Calculated properties

RPBE//r2SCAN+rVV10 gives Ge(100)-(2×1), with one H on each dimer atom, after replacing 6.3 H per nm² by F (1.28 nm² cell) (remark: r2SCAN+rVV10 missed its lab check on level shifts) a ΔV_vac relative to the unmodified surface, referenced to the bulk-like potential in the slab interior of 2.25 eV. rev-vdW-DF2//r2SCAN+rVV10 gives 4H-SiC(0001):H (1 ML H on the top Si layer) after substitution of 3.1 H nm⁻² by Br (0.98 nm² cell) (remark: on the hexagonally stacked one of this polytype's two terraces; r2SCAN+rVV10 missed its lab check on level shifts) a ΔV_vac relative to the unmodified surface, referenced to the bulk-like potential in the slab interior of 0.31 eV.